Computed values

compound	symmetry	functional	net magnetic moment [μB per atom]
orthorhombic RbCu2VSeS3	Ama2, no. 40	r²SCAN	0.00